DFT results

r2SCAN+rVV10 run on amorphous As2Se3, reaction As-Se + NH3 → As-NH2 + H-Se of one molecule with one As-Se bond, at one 2.46 Å bond picked for a low transition state, with the attacked As bonded to 3 Se, and the leaving Se to 2 As at an angle of 91° to the bond, with the molecule beside it, before it reacts (remark: a learned potential made the glass) finished: distance from the attacked As to the leaving Se = 2.44 Å, distance from the attacked As to the molecule's N = 4.27 Å, distance from the molecule's N to the transferred H = 1.02 Å, distance from the leaving Se to the transferred H = 4.28 Å